Computed values

| Crystal | Space group | Case | Theory | Remark | Substitution energy E_sub [eV] |
|---|---|---|---|---|---|
| NaBa3Ru2O9 | P-3m1, no. 164 | Ca(Ba) defect (site 1 of 2), 1 out of 6 | HSE06 | - | -0.34 |
| C15 RbBi2 | - | In(Bi) defect, 1 out of 16 | r2SCAN+rVV10 | doubtful: it includes the strain energy of another functional's geometry | 0.53 |
| Nb5Al | C2/m, no. 12 | Cd(Al) defect, 1 out of 4 | PBEsol | - | 1.08 |
| YAl3C3 | P63/mmc, no. 194 | Sn(Al) defect (3-fold site), 1 out of 18 | PBEsol | - | 2.44 |
| Ba2HgSbBi | Cmc21, no. 36 | Se(Sb) defect, 1 out of 6 | SCAN+rVV10 | doubtful: it includes the strain energy of another functional's geometry | -1.81 |
| TaCoCuAl | F-43m, no. 216 | Ir(Co) defect, 1 out of 8 | PET-OMat-S (machine-learned potential) | - | -0.77 |
| cubic Laves phase PuIr2 | - | Zr(Pu) defect, 1 out of 8 | PET-OMat-S (machine-learned potential) | - | 0.55 |
| Pt3Se4 | I41/amd, no. 141 | Ni(Pt) defect (6-fold site), 1 out of 12 | PET-OMat-S (machine-learned potential) | - | 0.07 |
| HfMnAu4 | P4/mmm, no. 123 | Zr(Hf) defect, 1 out of 4 | r2SCAN | - | -0.05 |
| ScMn6Sn6 | P6/mmm, no. 191 | In(Sn) defect (site 3 of 3), 1 out of 18 | r2SCAN | doubtful | 0.16 |
| sinoite (Si2N2O) | - | Mn(Si) defect, 1 out of 16 | mBEEF | doubtful: it includes the strain energy of another functional's geometry | 4.24 |
| Hf4BC3 | Pm-3m, no. 221 | O(B) defect, 1 out of 4 | r2SCAN | - | -5.94 |
| Ni3C | R-3c | S substituting for C, 1 in 8 | PBEsol | - | 0.15 |
| V7Rh | Im-3m, no. 229 | Ru(Rh) defect, 1 out of 4 | TM | doubtful: it includes the strain energy of another functional's geometry | 0.03 |
| NbW3Se7Te | P3m1, no. 156 | I(Se) defect (site 4 of 7), 1 out of 21 | optB86b-vdW | doubtful: it includes the strain energy of another functional's geometry | 0.02 |
| Li4SSe | P4/mmm, no. 123 | Cl(S) defect, 1 out of 4 | PBEsol | - | 1.33 |
| Sc2MoGa5 | I4mm, no. 107 | Zr(Sc) defect, 1 out of 8 | HSE06 | - | 0.20 |
| Ga2TeSe | P-6m2, no. 187 | Sb(Te) defect, 1 out of 8 | r2SCAN+D3(BJ) | - | 1.36 |
| Ta3CN2 | P-6m2 | Si substituting for C, 1 in 8 | MACE-MPA-0 (machine-learned potential) | - | 2.84 |
| TaFe2Al | P4/mmm, no. 123 | Pb(Al) defect, 1 out of 8 | MS1 | doubtful: it includes the strain energy of another functional's geometry | 3.71 |
| In4AlPSb4 | Cm | Sn substituting for In (site 2 of 4), 1 in 12 | LDA | doubtful: it includes the strain energy of another functional's geometry | 0.74 |
| Hf5S6Se2Te2 | Cm, no. 8 | Lu(Hf) defect (next to 4 S, 1 Se and 1 Te), 1 out of 10 | HSE06+D3(BJ) | doubtful | -0.41 |
| W2As3 | C2/m, no. 12 | Co(W) defect (6-fold site), 1 out of 12 | PBEsol | - | 0.34 |
| Ga3Al3P5Sb | Cm, no. 8 | Ge(Al) defect (site 1 of 3), 1 out of 9 | HSE06 | doubtful: it includes the strain energy of another functional's geometry | 2.41 |
| InAl5As3Sb3 | P3m1, no. 156 | Pb(In) defect, 1 out of 4 | SevenNet-l3i5 (machine-learned potential) | - | 0.72 |
| MnBi2S4 | P-1 | Sb substituting for Mn (site 2 of 2), 1 in 4 | PBEsol | not the ground state; doubtful: it relaxed to a cell whose proportions differ from the given one's by over 8% | 1.10 |
| CaNb3O8 | P1, no. 1 | Zr(Nb) defect (site 3 of 3), 1 out of 9 | PBEsol | doubtful: it relaxed to a cell whose proportions differ from the given one's by over 8% | -2.73 |
| Ca2In8Sn | Cmmm, no. 65 | Sr(Ca) defect, 1 out of 6 | optPBE-vdW | doubtful: it includes the strain energy of another functional's geometry | 0.03 |
| CaMo2O4 | Imma, no. 74 | vanadium incorporated on the molybdenum sublattice, 1 out of 8 | rev-vdW-DF2 | doubtful: it includes the strain energy of another functional's geometry | -1.49 |
| Zr6NO | R-3, no. 148 | S(N) defect, 1 out of 4 | r2SCAN | - | 0.87 |
| Ca3In4Ge2 | P31m, no. 157 | Al(In) defect (12-fold site), 1 out of 12 | vdW-DF3-opt2 | doubtful: it includes the strain energy of another functional's geometry | 0.08 |
| Ba3NF3 | P21/m, no. 11 | P(N) defect, 1 out of 4 | r2SCAN | - | -0.64 |